* Pb(OH)4 [I41]: r²SCAN+rVV10 density 5.54 g/cm³, energy above competing phases 53 meV/atom, cohesive energy 3.65 eV/atom